Simulation summary

When the reaction [C4H9S]* + Mo(cht)(CO)3 → [C4H9S]Mo(cht)(CO)2* + CO (Mo(cht)(CO)3 = tricarbonyl(cycloheptatriene)molybdenum) at a full inhibitor layer of butanethiol (bound by BuSH → C4H9S* + ½ H2; 6.1 per nm²) on bare W(110) surface (simulation cell cross-section 1.48 nm²) is calculated with rev-vdW-DF2//r2SCAN+rVV10 (remark: not checked against measurements; from a constrained structure, not a true saddle), the TS energy relative to separated reactants is 7.93 eV. When hydridodimethylaluminium adsorbed on a full inhibitor layer of aniline (bound by aniline → C6H6N* + ½ H2; 5.4 per nm²) on bare Cu(111) surface (simulation cell cross-section 1.48 nm²) is calculated with transition-state theory on optB88-vdW//r2SCAN+rVV10 (remark: not checked against measurements; with estimated vibrations), the Arrhenius parameter Ea of molecular desorption at 250 °C is 0.36 eV, the log10 of the molecular desorption rate constant in s⁻¹ at 150 °C is 11.5, the log10 of the molecular desorption rate constant in s⁻¹ at 250 °C is 12.4 and the log10 of the molecular desorption rate constant in s⁻¹ at 350 °C is 12.9. When ZrCl4 adsorbed on a full inhibitor layer of aniline (bound by aniline → C6H6N* + ½ H2; 4.5 per nm²), less one molecule per cell, on bare TiN(100) (1.78 nm² cell) is calculated with r2SCAN+rVV10 (remark: its electronic state is in doubt), the d_min(Zr_molecule–C_inhibitor) is 2.57 Å, the d_min(Cl_molecule–Ti_surface) is 2.60 Å, the height of the precursor Zr atom above the topmost heavy atom of the undisturbed layer is -1.3 Å and the Q_Bader(adsorbate) is -0.33 e. When the reaction Ru(EtCp)2 → C14H17Ru* + H* (by C-H scission, and then H2O leaves to the gas; Ru(EtCp)2 = bis(ethylcyclopentadienyl)ruthenium) at a full inhibitor layer of 3-hexyne (bound by hexyne + H* → C6H11*; 2.8 per nm²), less one molecule per cell, on Cu2O(100) slab with 5.6 bridge-bonded OH per nm² (native Cu oxide model) (10 Pa gas pressure, 1.43 nm² cell) is calculated with transition-state theory on optB88-vdW//r2SCAN+rVV10 (remark: not checked against measurements; with estimated vibrations), the Arrhenius activation energy at 250 °C, relative to the adsorbed state is 1.46 eV, the log10 of the rate constant from the adsorbed state in s⁻¹ at 250 °C is -0.6, the log10(k_−1/s⁻¹) for the reverse step at 250 °C is 12.6 and the log10 γ (γ = reaction probability per collision) at 250 °C is -7.3. We ran transition-state theory on optB88-vdW//r2SCAN+rVV10 on (1-ethyl-1,4-cyclohexadiene)(ethylbenzene)ruthenium adsorbed on 4H-SiC(0001) with 1 ML of OH (one atop each surface Si) (simulation cell cross-section 0.98 nm²) (remark: not checked against measurements; crowded by its periodic images; on the hexagonally stacked one of this polytype's two terraces) and found that its Arrhenius parameter Ea of molecular desorption at 250 °C is 1.04 eV, its log10 of the molecular desorption rate constant in s⁻¹ at 150 °C is 5.7, its log10 of the molecular desorption rate constant in s⁻¹ at 250 °C is 8.1, its log10 of the molecular desorption rate constant in s⁻¹ at 350 °C is 9.7 and its log10 of the molecular desorption rate constant in s⁻¹ at 450 °C is 10.8. We ran transition-state theory on optB88-vdW//r2SCAN+rVV10 on the reaction O-H* + Hf(NEtMe)4 → O-Hf(NEtMe)3* + HNEtMe (Hf(NEtMe)4 = tetrakis(ethylmethylamido)hafnium) on disordered RuO2 layer on Ru(0001), with 3.8 OH per nm² (a model of ruthenium's native oxide) (10 Pa gas pressure, 1.57 nm² cell) (remark: r2SCAN+rVV10 missed its lab check on sticking probabilities; a by-product's leaving isn't counted; a lower path may exist; a lower, reacted state exists; a structure isn't fully relaxed; assumes that the by-product leaves before the product settles; includes a change of the surface's moments; includes a rearrangement of the surface; its electronic state is in doubt; one patch of a glass that a learned potential made; the product can fall back, so it assumes a further step that takes 1 s; with estimated vibrations) and found that its log10 of the net turnover frequency in s⁻¹ at 150 °C, neglecting competing reactions is 4.1, its log10 of the net turnover frequency in s⁻¹ at 250 °C, neglecting competing reactions is 4.1, its log10 of the net turnover frequency in s⁻¹ at 350 °C, neglecting competing reactions is 4.0 and its log10 of the net turnover frequency in s⁻¹ at 450 °C, neglecting competing reactions is 4.0. When the reaction O-H* + HfCpCl3 → O-Hf(C5H5)Cl2* + HCl (HfCpCl3 = trichloro(cyclopentadienyl)hafnium) at a full inhibitor layer of aniline (bound by aniline + OH* → C6H6N* + H2O; 4.2 per nm²) on OH-terminated amorphous HfO2 (6.7 OH nm⁻²) (10 Pa gas pressure, 1.19 nm² cell) is calculated with transition-state theory on HSE06-D3(BJ)//r2SCAN+rVV10 (remark: not checked against measurements; a higher saddle may lie on the way; from a constrained structure, not a true saddle; one patch of a glass that a learned potential made; the products lie above the transition state; with estimated vibrations), the log10 of the net turnover frequency in s⁻¹ at 150 °C, neglecting competing reactions is -26.1, the log10 of the net turnover frequency in s⁻¹ at 250 °C, neglecting competing reactions is -21.5 and the log10 of the net turnover frequency in s⁻¹ at 350 °C, neglecting competing reactions is -18.5. When the reaction [C6H5N]H* + MoCl5 → [C6H5N]MoCl4* + HCl at a full inhibitor layer of aniline (bound by aniline + OH* → C6H6N* + H2O; 4.9 per nm²) on (0001)-oriented wurtzite ZnO with a hydroxyl-terminated surface carrying 5.6 bridged OH groups/nm² (10 Pa gas pressure, 1.44 nm² cell) is calculated with transition-state theory on optB88-vdW//r2SCAN+rVV10 (remark: not checked against measurements; from a constrained structure, not a true saddle; the adsorbed precursor is ionized, so this holds only at about one per cell; the polar slab has an unscreened field; with estimated vibrations), the Arrhenius activation energy at 400 °C, relative to the adsorbed state is 4.51 eV and the log10 of the rate constant from the adsorbed state in s⁻¹ at 400 °C is -21.7. We ran transition-state theory on r2SCAN+rVV10 on MoCl5 adsorbed on unpassivated (111)-oriented CoSi2 with a terminal Si-Co-Si trilayer (10 Pa gas pressure, 1.10 nm² cell) (remark: not checked against measurements; a lower, reacted state exists) and found that its base-10 logarithm of the equilibrium fractional coverage of the intact adsorbate at 250 °C, without reactions is 0.0. When the reaction Ru(EtCp)(NC4H4) → C11H12NRu* + H* (by C-H scission; Ru(EtCp)(NC4H4) = (ethylcyclopentadienyl)(pyrrolyl)ruthenium) on bare Pt(111) (1.07 nm² cell) is calculated with r2SCAN+rVV10 (remark: this method missed its lab check on barriers; a lower, reacted state exists; its electronic state is in doubt), the barrier height measured from the adsorbed state is 0.01 eV. When tris(acetylacetonato)ruthenium adsorbed on a full inhibitor layer of (dimethylamino)trimethylsilane (bound by SiMe3(NMe2) → SiC5H14N* + ½ H2; 1.9 per nm²) on bare Ru(0001) surface (simulation cell cross-section 1.57 nm²) is calculated with transition-state theory on rev-vdW-DF2//r2SCAN+rVV10 (remark: not checked against measurements; with estimated vibrations), the Arrhenius parameter Ea of molecular desorption at 250 °C is 0.73 eV, the log10 of the molecular desorption rate constant in s⁻¹ at 150 °C is 10.9 and the log10 of the molecular desorption rate constant in s⁻¹ at 250 °C is 12.6. When the reaction N-H* + MoO2Cl2 → N-MoO2Cl* + HCl on Si(100)-(2×1), with one NH2 and one H on each dimer, and every NH2 on the same side of the row (1.18 nm² cell, gas at 10 Pa) is calculated with transition-state theory on r2SCAN+rVV10 (remark: this method missed its lab check on sticking probabilities; the adsorbed by-product has given its proton to another atom), the log10(k_−1/s⁻¹) for the reverse step at 250 °C is 10.7. We ran rev-vdW-DF2//r2SCAN+rVV10 on the reaction O-[C6H11]* + MoCl5 → O-MoCl4* + [C6H11]Cl* at a full inhibitor layer of 3-hexyne (bound by hexyne + H* → C6H11*; 2.8 per nm²) on native oxide of Co metal (wurtzite CoO(0001) model, 5.7 bridging OH groups per nm²) (simulation cell cross-section 1.40 nm²) (remark: not checked against measurements; a product has no bond to the surface, and might desorb; a surface atom is drawn up, over an unknown barrier; its electronic state is in doubt; other bonds change too; this method nearly closes the oxide's gap) and found that its adsorbed-product state energy with respect to the isolated reactants is -1.17 eV. When the reaction O-[C3H9Si]* + AlHMe2 → O-AlHMe* + [C3H9Si]Me (AlHMe2 = hydridodimethylaluminium) at a full inhibitor layer of (dimethylamino)trimethylsilane (bound by SiMe3(NMe2) + H* → SiC3H9* + C2H7N; 0.7 per nm²) on methylated amorphous SiO2 (a model of SiOCH), with 2.8 Si-CH3 and 1.4 OH per nm² (1.45 nm² cell) is calculated with HSE06-D3(BJ)//r2SCAN+rVV10 (remark: not checked against measurements; one patch of a glass that a learned potential made; the slab may have a lower form), the TS energy relative to separated reactants is 0.52 eV, the barrier height measured from the adsorbed state is 1.41 eV, the adsorbed-product state energy with respect to the isolated reactants is -0.79 eV and the overall reaction energy, separated reactants to separated products is -0.32 eV. When the reaction O-H* + Ru(C6H6)(chd) → O-Ru(C6H6)(chd·H)* (Ru(C6H6)(chd) = (benzene)(1,3-cyclohexadiene)ruthenium) on β-Si3N4(0001) with 6.0 × 10¹⁴ cm⁻² OH and 6.0 × 10¹⁴ cm⁻² NH (10 Pa gas pressure, 1.50 nm² cell) is calculated with transition-state theory on rev-vdW-DF2//r2SCAN+rVV10 (remark: this method missed its lab check on sticking probabilities; a lower path may exist; the product can fall back, so it assumes a further step that takes 1 s; the saddle may be that of another motion; the slab has a lower form), the log10 of the net turnover frequency in s⁻¹ at 150 °C, neglecting competing reactions is -16.5, the log10 of the net turnover frequency in s⁻¹ at 250 °C, neglecting competing reactions is -16.3, the log10 of the net turnover frequency in s⁻¹ at 350 °C, neglecting competing reactions is -16.1 and the log10 of the net turnover frequency in s⁻¹ at 450 °C, neglecting competing reactions is -15.9. When MoO2Cl2 adsorbed on a full inhibitor layer of (dimethylamino)trimethylsilane (bound by SiMe3(NMe2) + H* → SiC3H9* + C2H7N; 2.3 per nm²) on hydroxylated rutile SnO2(110), with 4.7 terminal OH and 4.7 bridging OH per nm² (simulation cell cross-section 1.29 nm²) is calculated with rev-vdW-DF2//r2SCAN+rVV10 (remark: not checked against measurements; sensitive to the slab's thickness), the adsorption energy for molecular (undissociated) adsorption, negative if favourable is -0.21 eV.